Calculated properties

a shorted capacitor of polar (Pca21) ZrO2 (001) between N-ended MoN(0001) electrodes, 8 cation planes thick, NiAs-type MoN strained to fit the film, abrupt single-domain model, polarization counted from cubic fluorite by PBEsol on r2SCAN+rVV10 geometries (remark: the same calculation in HSE06 missed its lab check; the electrode is strained by up to 7.6%; an electrode reconstructed) -> p-type Schottky barrier with polarisation pointing towards the interface 0.90 eV
Al(CH3CH(CH2)CH3)2 adsorbed on Al/Cu-terminated η2-CuAl(001) (axes b < c < a) by rev-vdW-DF2 -> adsorption-induced work function change at a coverage of one adsorbate per 1.23 nm² -0.21 eV, wavenumber of the stiffest harmonic adsorbate mode 2999 cm-1
cubic Al (Fm-3m), N-O interstitial pair, 108-site supercell, N–O distance 3.24 Å, no shared host neighbors, N coordinated by 4 Al and O by 4 Al by RPBE on rescaled r2SCAN geometries (remark: not checked against measurements; the interaction reaches far, so further shells and periodic images may matter) -> binding energy (positive for attraction) 0.071 eV
reaction Rh(EtCp)(chd)* → Rh(cyclo[CH2CHCHCHCHCH])(EtCp)* + H* on Rh(211) precovered with 11.2 H per nm², 1.78 nm² cell, chd: 1,3-cyclohexadiene by harmonic transition-state theory on optB88-vdW//rev-vdW-DF2 (remark: the same calculation in rev-vdW-DF2 missed its lab check on clean surfaces' barriers; the barrier may be far too high, as the path may not begin at the reactant's lowest pose; only an estimate, as no saddle converged; may be too fast, as any rise to the separated fragments isn't counted; further bonds break past the saddle) -> lg(k_fwd/s⁻¹) at 200 °C 4.5, lg(k_fwd/s⁻¹) at 300 °C 6.1, lg(k_fwd/s⁻¹) at 400 °C 7.3, log10 of the probability of reaction per impinging gas molecule at 300 °C, provided the layer does not block it 0.0
amorphous oxide with a metal composition of In:Ga:Zn = 1:4:1, O atom (bonded to 3 Ga; 3.80 Å from the defect) at an O vacancy (charge 0; the missing O was bonded to 1 In and 3 Ga; nearest metals Ga at 1.5 Å, Ga at 2.0 Å, Ga at 2.4 Å, In at 2.5 Å and Ga at 3.2 Å) by r2SCAN meta-GGA (remark: such values missed their lab check; a learned potential made the glass) -> electric quadrupole coupling constant C_Q of the O-17 nucleus 4.40 MHz, asymmetry parameter of the nuclear quadrupole interaction 0.83
rutile TiO2 with 1 Ga for Ti and 1 interstitial Li in 16 formula units, lowest arrangement found, stress-free, space group Cm, the ideal rutile cell's axes a ≤ b, single domain at 0 K and fixed strain by DFT-LDA (remark: the same calculation in r2SCAN+rVV10 missed its lab check; the rutile cell can't hold a distortion that may lower it; undoped rutile TiO2 comes out much too soft) -> dielectric constant along c between fields of ±1 MV/cm 135, polarization change ΔP along c under an applied field of 1 MV/cm 11.88 μC/cm2, energy storage density at 1 MV/cm along c 5.91 J/cm³
indium zinc oxide (amorphous, 1 In per 2 Zn), O atom (bonded to 1 In and 3 Zn; 2.92 Å from the defect) at an O vacancy holding two H (charge +2; as one H on metal and a hydroxyl; the missing O was bonded to 2 In and 2 Zn; nearest metals Zn at 1.9 Å, In at 2.4 Å, Zn at 2.7 Å, In at 2.7 Å and Zn at 3.1 Å) by r2SCAN meta-GGA (remark: not checked against measurements; a learned potential made the glass; without the cell's charged background, about 0.2 eV higher per unit of positive charge; with the core hole its sign may differ) -> initial-state O 1s core-level binding energy shift relative to the O average in the defect-free film 0.23 eV, initial-state chemical shift of the O 1s XPS binding energy from the same atom's defect-free value 0.24 eV
the aqueous cleavage of the Si-O bond of Si(CH2CH2CF3)(OH)2-OSiH3 (a cluster model of a low-k film or a silane's monolayer) by HF with H3O⁺, 3 further explicit waters, etchant at 1 mol/L, its parts already together, associative path by r2SCAN-D4/SMD//B3LYP-D4 (remark: this method missed its lab check; in ωB97M-V/SMD it lies below a neighboring minimum, so is no barrier from that side) -> free energy of the H-transfer transition state TS3 relative to the isolated reactants at 25 °C 48.0 kJ/mol
elementary step AlH(CH3)2* → AlH(CH3)* + CH3* on RuAl(110) with mixed Al/Ru termination by optB88-vdW//rev-vdW-DF2 (remark: the same calculation in rev-vdW-DF2 missed its lab check; it probably has a faster way to split; the saddle is mainly another motion than the bond's breaking) -> activation energy (E_a) relative to the adsorbed reactant state 0.07 eV, energy of the activated complex relative to the reactant in the gas phase -2.61 eV
gas-phase dissociative ionization e⁻ + InCl2(hmds) → InCl(hmds)⁺ + Cl + 2 e⁻, hmds: bis(trimethylsilyl)amido by r2SCAN-D4//ωB97X-D3(BJ) (remark: not checked against measurements) -> E_th (thermochemical, 0 K) 10.47 eV
amorphous oxide with a metal composition of In:Ga:Zn = 1:1:2, In atom (with a share of the trapped electrons; neighbours O at 2.13, 2.18, 2.24 and 2.39 Å; nearest metal Ga at 2.73 Å; 1.68 Å from the defect) at an O vacancy (charge 0; the missing O was bonded to 2 In and 1 Ga; nearest metals Ga at 1.5 Å, In at 1.7 Å, In at 2.2 Å, Ga at 3.3 Å and Ga at 3.5 Å) by r2SCAN meta-GGA (remark: not checked against measurements; a learned potential made the glass; with the core hole its sign may differ) -> initial-state In 1s core-level binding energy shift relative to the In average in the defect-free film 0.27 eV, initial-state chemical shift of the In 1s XPS binding energy from the same atom's defect-free value 0.25 eV
Ti at the Ru(0001)/bilayer graphene coincidence interface, lowest-energy site, 1 solute per 0.82 nm², 13:16 surface-cell match, 13.9° rotation, graphene strained -1% and -1% by r2SCAN+rVV10 (remark: an idealized interface, with no sites tried inside the graphene) -> smallest Ti-C spacing around the Ti solute 2.40 Å, smallest Ti-Ru spacing around the Ti solute 2.69 Å, Bader charge of solute Ti 1.43 e, Hirshfeld magnetic moment of the Ti solute 0.00 μ_B, Voronoi volume V_V of solute Ti 14.1 Å3